{"formula": "LiZnGe2N4", "sg": "I-4", "xc": "r2SCAN+rVV10", "largest atomic moment [μB]": 0.19, "magnetisation [T]": 0.13, "size of the spin polarisation at Fermi level [%]": 97, "lead of parallel spins over the best other order [meV per magnetic atom]": 6}
{"formula": "Mn3Fe3Si2", "sg": "R3m", "xc": "DFT-r2SCAN", "remark": "the magnetic order is undecided", "largest atomic moment [μB]": 3.01, "magnetisation [T]": 0.00, "size of the spin polarisation at Fermi level [%]": 0.00, "lead of parallel spins over the best other order [meV per magnetic atom]": -2}
{"formula": "SrOs2O6", "sg": "P-31m", "xc": "DFT-r2SCAN", "largest atomic moment [μB]": 1.19, "magnetisation [T]": 0.00, "lead of parallel spins over the best other order [meV per magnetic atom]": -249}
{"formula": "Sr7LaTa6V2O24", "sg": "R3", "xc": "DFT-r2SCAN", "largest atomic moment [μB]": 1.94, "magnetisation [T]": 0.07, "size of the spin polarisation at Fermi level [%]": 49}
{"formula": "ZnFeO(PO4)", "sg": "Cc", "xc": "r2SCAN+U", "largest atomic moment [μB]": 3.92, "magnetisation [T]": 0.00, "lead of parallel spins over the best other order [meV per magnetic atom]": -112}
{"formula": "InGaVO4", "sg": "Imma", "xc": "DFT-r2SCAN", "largest atomic moment [μB]": 2.14, "magnetisation [T]": 0.00, "size of the spin polarisation at Fermi level [%]": 0.00, "lead of parallel spins over the best other order [meV per magnetic atom]": -103}
{"formula": "Ti3Nb2Al", "sg": "Cmmm", "xc": "DFT-r2SCAN", "largest atomic moment [μB]": 0.69, "magnetisation [T]": 0.00, "size of the spin polarisation at Fermi level [%]": 0.00, "lead of parallel spins over the best other order [meV per magnetic atom]": -22.3}
{"formula": "Li2NiSnO4", "sg": "P2/m", "xc": "r2SCAN+U", "largest atomic moment [μB]": 1.69, "magnetisation [T]": 0.00, "lead of parallel spins over the best other order [meV per magnetic atom]": -3}
{"formula": "Ru3V2O10", "sg": "P42/mnm", "xc": "DFT-r2SCAN", "largest atomic moment [μB]": 0.85, "magnetisation [T]": 0.00, "size of the spin polarisation at Fermi level [%]": 78}
{"formula": "NiV(PO4)2", "sg": "P2_1/m", "xc": "r2SCAN+U", "largest atomic moment [μB]": 1.71, "magnetisation [T]": 0.00, "lead of parallel spins over the best other order [meV per magnetic atom]": -6}
{"formula": "MnFeNi6", "sg": "P4/mmm", "xc": "DFT-r2SCAN", "largest atomic moment [μB]": 3.55, "lead of parallel spins over the best other order [meV per magnetic atom]": 89}
{"formula": "V5WSi2", "sg": "P-4", "xc": "DFT-r2SCAN", "remark": "the magnetic order is undecided", "largest atomic moment [μB]": 0.19, "magnetisation [T]": 0.00, "size of the spin polarisation at Fermi level [%]": 3, "lead of parallel spins over the best other order [meV per magnetic atom]": 0.0}
{"formula": "BaNbO3", "sg": "P23", "xc": "DFT-r2SCAN", "remark": "the magnetic order is undecided", "largest atomic moment [μB]": 0.13, "magnetisation [T]": 0.03, "size of the spin polarisation at Fermi level [%]": 100}
{"formula": "Zr3RhIr2In3", "sg": "P-62m", "xc": "DFT-r2SCAN", "remark": "the magnetic order is undecided", "largest atomic moment [μB]": 0.22, "magnetisation [T]": 0.02, "size of the spin polarisation at Fermi level [%]": 12, "lead of parallel spins over the best other order [meV per magnetic atom]": 1}
{"formula": "CaTi2O4-type magnesium chromite", "xc": "r2SCAN+U", "largest atomic moment [μB]": 2.38, "magnetisation [T]": 0.00, "lead of parallel spins over the best other order [meV per magnetic atom]": -61, "observed": "MgCr2O4 (phase not stated): ordered moment 2.63 μB (for Cr, 4.2 K)"}
{"formula": "Nb2V5Cd7", "sg": "P4/mmm", "xc": "DFT-r2SCAN", "remark": "the magnetic order is undecided", "largest atomic moment [μB]": 0.61, "magnetisation [T]": 0.00, "size of the spin polarisation at Fermi level [%]": 0.00, "lead of parallel spins over the best other order [meV per magnetic atom]": -1}